- amorphous In-Ga oxide (In:Ga = 1:5), Ga atom (bonded to 6 O; 2.66 Å from the defect) at interstitial H (charge -1; as a hydroxyl; nearest metals Ga at 2.4 Å, Ga at 2.7 Å, In at 2.7 Å, Ga at 2.8 Å and In at 3.2 Å): DFT (r2SCAN) (remark: such values missed their lab check; a learned potential made the glass; it may ionize in a larger cell; metals trap two of the electrons, and in HSE06 such forms are almost never as stable as charge +1) ⁷¹Ga quadrupole coupling constant (C_Q) 30.4 MHz, quadrupolar asymmetry 0.26